Computed values

With DFT (PBEsol), we obtain for AlCdAsSe (space group R3m) a theoretical bandgap of 1.02 eV. With r2SCAN meta-GGA, we obtain for silver arsenate (space group R3c) (remark: doubtful: two programs disagree under PBEsol) a mean nearest-neighbour (NN) distance of arsenic for a coordination number of 4 of 1.711 angstrom. Calculations on neutral carbon in an interstitial position in La2H5 (space group I41/amd) (in the hydrogen-rich limit, using a cell of 28 atoms) with r2SCAN meta-GGA yield a defect formation energy of 1.15 eV. Calculations on AlCoTi (space group Cmcm) with DFT-LDA yield a density of states N(E) averaged over approximately EF ± 0.4 eV of 0.829 states/eV per atom. Calculations on the (11-20) surface of La2Pd2SiAs (space group P-6m2) (8.6 Å film) with r2SCAN+SOC yield a density of states N(E) averaged over approximately EF ± 0.2 eV of 0.691 states/eV per atom. With PET-MAD-S 1.6 (machine-learned potential), we obtain for AlIrTa (space group P-62m) a single-crystal elastic constant C44 of 72.48 GPa, a Hill-averaged Poisson ratio of 0.311, a polycrystalline longitudinal elastic wave velocity vl of 4.652 km/s, a speed of sound (shear waves, polycrystal) of 2.438 km/s and an elastic-constant Debye temperature TD of 325.6 K. With r2SCAN meta-GGA, we obtain for Al3AuIr2Zr3 (10-10) (space group P-62m) (thickness t = 12.6 Å) a density of states N(E) averaged over approximately EF ± 0.2 eV of 0.523 states/eV per atom. Calculations on LaRhSb2 (space group C2/m) with r2SCAN meta-GGA yield an a-axis lattice constant of 6.312 angstrom, a cell length b of 6.311 angstrom and a lattice parameter c of 10.69 angstrom. Calculations on a neutral vacant silicon site in Ti5TaC4Si2 (space group P-3m1) (48-atom simulation cell, with respect to the elemental phases) with r2SCAN+SOC yield a defect formation energy of 2.03 eV. Calculations on HfZrMoO6 (space group P1) with DFT (PBEsol) yield a maximum local spin moment of 1.626 μ_B. With DFT (PBEsol), we obtain for a neutral vacant sulfur site (site 2 of 3) in AlCrLa3S7 (space group P63) (24 atoms per supercell) a total magnetization of the cell of 8 μ_B and a maximum local spin moment of 3.390 μ_B. Calculations on P substituting for C in Mn3ZnC (space group Pm-3m) (25% P) with DFT (PBEsol) yield an a-axis lattice constant of 3.865 angstrom, an average bond length at the dopant site (6 nearest neighbors) of 2.066 angstrom and a ΔV/V (per-atom volumes) of 6.640 %. With r2SCAN+D3(BJ), we obtain for La substituting for Zr in ZrGe2O6 (space group C2/c) (1 in 4) a total magnetization of the cell of 1 μ_B and a maximum local spin moment of 0.268 μ_B. Calculations on a substitutional zirconium dopant in rhodium (1 of 27 replaced) with rev-vdW-DF2 yield a density of states N(E) averaged over approximately EF ± 0.4 eV of 1.346 states/eV per atom. Calculations on the (100) surface of Eu2CN2Cl2 (space group C2/m) (14.2 Å film) with HSE06 hybrid DFT yield a theoretical bandgap of 1.75 eV. Calculations on GaIn4PAs4 (0 1 0) (space group Cm) (thickness t = 4.2 Å) with r2SCAN meta-GGA yield an IP of 5.40 eV. With r2SCAN meta-GGA, we obtain for ZnHf5 (space group P4/mmm) an a-axis lattice constant of 3.182 angstrom, a lattice parameter c of 12.44 angstrom, a density of 12.62 g/cc, an average nearest-neighbor distance ⟨dNN⟩ of 3.011 angstrom and a shortest interatomic distance d_min of 2.888 angstrom. Calculations on a neutral vacant zirconium site (next to 6 S) in Sn3Zr2S5Se5 (space group P3m1) (45 atoms per supercell) with HSE06+D3(BJ) yield a theoretical largest Eg near the Fermi energy of 0.777 eV and a theoretical highest occupied to lowest unoccupied eigenvalue gap of 0.777 eV. With MACE-MPA-0 (machine-learned potential), we obtain for Ga2ZnMn5 (1 0 0) (space group I4/mmm) (thickness t = 7.5 Å) an E_surf of 1.63 J m-2. Calculations on Pt3Te8 (space group R-3) with DFT-LDA yield a theoretical bandgap of 0.00 eV. With mBEEF, we obtain for phosphorus incorporated on the arsenic sublattice (site 5 of 6) in AlGa2B3As6 (space group P1) (1 of 24 replaced) (remark: doubtful: it includes the strain energy of another functional's geometry) a substitutional energy of -0.26 eV. Calculations on Mg2GeSiO6 (space group P21/c) with rigid-ion Morse (force field) yield a frequency of the lowest Γ-point optical mode (negative values denote imaginary frequencies) of 150.7 1/cm. With HSE06 hybrid DFT, we obtain for Sr2Pd2Si3Ge3 (space group C2) (remark: doubtful: it includes the strain energy of another functional's geometry) a formation energy per atom of -0.56 eV per atom. With HSE06+D3, we obtain for titanium dichloride (space group Fmm2) an a-axis lattice constant of 3.222 angstrom, a cell length b of 12.81 angstrom, a lattice parameter c of 5.568 angstrom, a density of 3.434 g/cc, an average nearest-neighbor distance ⟨dNN⟩ of 2.433 angstrom and a mean interlayer d-spacing of 6.404 angstrom. Measurements on TiCl2 (P-3m1) find a density of 3.13 g/cm³ (298 K, printed as relative density).